Simulation summary

## Ag5CuSn2 (Fmm2), Au substituting for Ag (site 2 of 5), 1 in 20
r2SCAN results
electronic density of states near the Fermi level (within about 0.4 eV): 0.267 states/eV per atom

## rubidium silver bromide (RbAgBr3) (I4/m, No. 87)
PBEsol results
electronic density of states near the Fermi level (within about 0.4 eV): 0.248 states/eV per atom

## V-Cu compound V3Cu (Pm-3n, No. 223), Mo_V, 1-in-24 replacement
r2SCAN results
remark: doubtful
electronic density of states near the Fermi level (within about 0.4 eV): 1.092 states/eV per atom
spin polarization P close to the Fermi level: 17.02 %
total magnetic moment per cell: 10.63 Bohr magnetons
largest local spin magnetic moment μ_spin: 0.970 Bohr magnetons

## La-Ni compound La7Ni16 (Fmm2, No. 42), Pd_Ni (6-fold site), 1-in-32 replacement
PBEsol results
electronic density of states near the Fermi level (within about 0.4 eV): 0.636 states/eV per atom

## SrCaGa4 (F-43m), Na substituting for Sr, 25% Na
PBEsol results
electronic density of states near the Fermi level (within about 0.4 eV): 0.447 states/eV per atom

## Y-Fe-In compound Y2FeIn8 (Cmmm, No. 65), Hg_In (site 2 of 3), 1-in-24 replacement
MGGAC results
electronic density of states near the Fermi level (within about 0.4 eV): 0.403 states/eV per atom
spin polarization P close to the Fermi level: -13.77 %
largest local spin magnetic moment μ_spin: 2.254 Bohr magnetons

## Ca-Rh-Pt compound Ca2Rh3Pt (R-3m, No. 166)
optB88-vdW results
electronic density of states near the Fermi level (within about 0.4 eV): 0.845 states/eV per atom

## Ca-Cu-Al compound CaCu2Al3 (P6/mmm, No. 191)
vdW-DF3-opt1 results
remark: doubtful
electronic density of states near the Fermi level (within about 0.4 eV): 0.308 states/eV per atom

## Mo4MnB2Si (Fmmm), neutral B interstitial, 32-atom cell
HSE06 results
remark: not the ground state
electronic density of states near the Fermi level (within about 0.4 eV): 0.379 states/eV per atom
spin polarization P close to the Fermi level: 14.98 %
total magnetic moment per cell: 11.86 Bohr magnetons
largest local spin magnetic moment μ_spin: 3.332 Bohr magnetons

## Sr-Pt-Ga compound SrPt6Ga4 (P-6m2, No. 187), neutral C_i, 33-atom supercell
r2SCAN results
electronic density of states near the Fermi level (within about 0.4 eV): 0.355 states/eV per atom

## calcium gold germanide (CaAu2Ge2) (I4/mmm, No. 139)
BEEF-vdW results
electronic density of states near the Fermi level (within about 0.4 eV): 0.316 states/eV per atom

## Fe-Ni compound Fe5Ni4 (I4/mmm, No. 139), Ru_Fe (next to 4 Fe and 8 Ni), 1-in-15 replacement
PBEsol results
electronic density of states near the Fermi level (within about 0.4 eV): 1.114 states/eV per atom
spin polarization P close to the Fermi level: -28.64 %
total magnetic moment per cell: 43.62 Bohr magnetons
largest local spin magnetic moment μ_spin: 2.631 Bohr magnetons

## Pd-Cu-In compound PdCu4In (F-43m, No. 216), Ga_In, 1-in-4 replacement
r2SCAN results
electronic density of states near the Fermi level (within about 0.4 eV): 0.350 states/eV per atom

## hafnium zirconium carbide (Hf4Zr2C5) (R-3m, No. 166), vanadium incorporated on the Hf sublattice (site 1 of 2), 1-in-12 replacement
PBEsol results
electronic density of states near the Fermi level (within about 0.4 eV): 0.427 states/eV per atom

## Cd4MgSTe2Se2 (C2/m)
r2SCAN results
remark: doubtful: the average over energy may be far from the value at the Fermi level itself, and can even change the other way
electronic density of states near the Fermi level (within about 0.4 eV): 0.214 states/eV per atom

## Co-Cu-Al compound CoCu6Al3 (P3m1, No. 156), Li_Cu (site 5 of 6), 16.7% Li doping
LDA results
electronic density of states near the Fermi level (within about 0.4 eV): 0.454 states/eV per atom
spin polarization P close to the Fermi level: -28.43 %
total magnetic moment per cell: 1.097 Bohr magnetons
largest local spin magnetic moment μ_spin: 1.097 Bohr magnetons

## Zr-Au-Zn compound ZrAuZn4 (P6/mmm, No. 191)
HSE06 results
electronic density of states near the Fermi level (within about 0.4 eV): 0.337 states/eV per atom

## Ag-Zn-Al compound Ag3Zn3Al2 (C2/m, No. 12), neutral Al_Ag (14-fold site), 32-atom supercell
r2SCAN results
electronic density of states near the Fermi level (within about 0.4 eV): 0.229 states/eV per atom

## WC-type NbN (P-6m2), Mo substituting for Nb, 25% Mo
r2SCAN results
electronic density of states near the Fermi level (within about 0.4 eV): 0.263 states/eV per atom

## rubidium cobalt selenide (RbCo2Se2) (I4/mmm, No. 139), Te_Se, 1-in-10 replacement
PBEsol results
electronic density of states near the Fermi level (within about 0.4 eV): 0.853 states/eV per atom
spin polarization P close to the Fermi level: 22.19 %
total magnetic moment per cell: 8.947 Bohr magnetons
largest local spin magnetic moment μ_spin: 0.829 Bohr magnetons

## cerium cobalt boride (CeCo3B2) (P6/mmm, No. 191), neutral Co_B, 36-atom supercell
HSE06 results
electronic density of states near the Fermi level (within about 0.4 eV): 0.323 states/eV per atom

## WVS3Te (P3m1, No. 156)
r2SCAN+D3(BJ) results
electronic density of states near the Fermi level (within about 0.4 eV): 0.220 states/eV per atom
spin polarization P close to the Fermi level: -5.90 %
largest local spin magnetic moment μ_spin: 1.205 Bohr magnetons

## Y6ZnTe3S2 (C2/m, No. 12), Cl_S, 1-in-6 replacement
BEEF-vdW results
electronic density of states near the Fermi level (within about 0.4 eV): 0.451 states/eV per atom

## Mg-Y-Au-Al compound MgYAu4Al2 (R-3m, No. 166), neutral v_Al, 32-atom supercell
SCAN+rVV10 results
electronic density of states near the Fermi level (within about 0.4 eV): 0.353 states/eV per atom

## V-Ni compound V7Ni (Im-3m, No. 229)
r2SCAN results
electronic density of states near the Fermi level (within about 0.4 eV): 1.311 states/eV per atom

## Co-Au-In compound CoAuIn3 (P3m1, No. 156), Pb_In (9-fold site), 1-in-18 replacement
r2SCAN results
electronic density of states near the Fermi level (within about 0.4 eV): 0.370 states/eV per atom

## tantalum molybdenum chromium nitride (Ta2MoCrN4) (P-6m2, No. 187)
PBEsol results
electronic density of states near the Fermi level (within about 0.4 eV): 0.443 states/eV per atom

## Pd (Fm-3m, No. 225), Li_Pd, 1-in-27 replacement
r2SCAN-L results
electronic density of states near the Fermi level (within about 0.4 eV): 1.625 states/eV per atom

## Ni3N (P6322), Al substituting for Ni, 1 in 18
LDA results
electronic density of states near the Fermi level (within about 0.4 eV): 0.609 states/eV per atom

## titanium niobium tungsten nitride (TiNbW2N4) (Amm2, No. 38), F_N (next to 2 Nb, 1 Ti and 3 W), 1-in-12 replacement
r2SCAN+rVV10 results
electronic density of states near the Fermi level (within about 0.4 eV): 0.257 states/eV per atom

## Sc-Ir-Ga compound Sc3IrGa3 (C2/m, No. 12), neutral v_Ga (next to 1 Ga, 1 Ir and 7 Sc), 42-atom supercell
PBEsol results
electronic density of states near the Fermi level (within about 0.4 eV): 0.725 states/eV per atom

## Y-Ag-Zn compound Y5AgZn2 (Fmmm, No. 69)
PBEsol results
electronic density of states near the Fermi level (within about 0.4 eV): 1.148 states/eV per atom